First-principles data

Si at the Σ9 (221)[1-10] symmetric tilt grain boundary in bcc Mo, substituting for Mo, 1.12 solute atoms per nm² | PBEsol + Landauer transport (remark: the same calculation in r2SCAN missed its lab check on pure metals' clean boundaries; may not be converged) | excess specific resistance relative to the clean boundary -0.038 fΩ m² | RA 0.808 fΩ m² | mean electron reflection probability 50.0 % | area-normalised Landauer conductance, G/A 0.6190 ×10¹⁵ S/m²
interstitial C at the (8 -9 1 12)/(3 2 -5 -18) asymmetric grain boundary (64°) of hcp Ru, number 101 of 106 candidate sites, most stable first, ranked by a machine-learned force field, solute areal density 0.8 nm⁻² | PBEsol + Landauer transport (remark: the same calculation in r2SCAN missed its lab check on pure metals' clean boundaries) | excess specific resistance relative to the clean boundary 0.060 fΩ m² | RA 0.752 fΩ m² | mean electron reflection probability for incidence from the (8 -9 1 12) grain 55.5 % | mean electron reflection probability for incidence from the (3 2 -5 -18) grain 57.2 % | area-normalised Landauer conductance, G/A 0.7494 ×10¹⁵ S/m²